## Ni5Sc6 (001) surface (Immm), terminated by a half layer of Sc2Ni over Sc2Ni and Ni
DFT-r2SCAN results
direction-averaged surface stress (tensile positive): 1.6 N/m

## PtNi4 (121) surface (I4/m), terminated by PtNi4 over PtNi4
DFT-r2SCAN results
direction-averaged surface stress (tensile positive): 2.4 N/m

## NaReO4 (I41/a), (001) surface, ending in 2 O over NaRe
DFT-r2SCAN results
direction-averaged surface stress (tensile positive): 0.6 N/m

## α-Ba2P2O7 (001) surface, terminated by Ba over 2 O
DFT-r2SCAN results
direction-averaged surface stress (tensile positive): 0.5 N/m

## Y5Ge3O (10-10) surface (P6_3/mcm), terminated by Ge over Y
DFT-r2SCAN results
direction-averaged surface stress (tensile positive): 1.2 N/m

## MoTi3C4 (0001) surface (R-3m), terminated by a half layer of Mo over C
DFT-r2SCAN results
direction-averaged surface stress (tensile positive): 0.4 N/m

## Ag2LaF6 (001) surface (C2/m), terminated by Ag over F
DFT-r2SCAN results
direction-averaged surface stress (tensile positive): -0.3 N/m

## Sc3As2Te (P63/mmc), (0001) surface, ending in half a plane of Te over Sc
DFT-r2SCAN results
direction-averaged surface stress (tensile positive): 0.2 N/m

## Dy5S7 (101) surface (C2/m), terminated by S over S, S and Dy
DFT-r2SCAN results
direction-averaged surface stress (tensile positive): 1.1 N/m

## Mn2Au5 (C2/m), (100) surface, ending in Au over Au and Mn
DFT-r2SCAN results
direction-averaged surface stress (tensile positive): 0.5 N/m

## Ba3Sr4O7 (Immm), (001) surface, ending in half a plane of BaO over SrO
DFT-r2SCAN results
direction-averaged surface stress (tensile positive): 0.7 N/m

## Cu6Sr2P5 (101) surface (I4/mmm), terminated by Cu over P, P, Cu and Sr
DFT-r2SCAN results
direction-averaged surface stress (tensile positive): 1.5 N/m

## MgZnSe2 (R3m), (11-20) surface, ending in MgZnSe2 over MgZnSe2
r²SCAN+rVV10 results
direction-averaged surface stress (tensile positive): 0.3 N/m

## EuPd2Sb2 (P4/nmm), (101) surface, ending in half a plane of Eu over PdSb
DFT-r2SCAN results
direction-averaged surface stress (tensile positive): 1.0 N/m

## BeSiSb2 (I-42d), (001) surface, ending in half a plane of Sb over BeSi
r²SCAN+rVV10 results
direction-averaged surface stress (tensile positive): 1.3 N/m

## Sc2NiSi2 (C2/m), (001) surface, ending in Sc over Si
DFT-r2SCAN results
direction-averaged surface stress (tensile positive): 2.1 N/m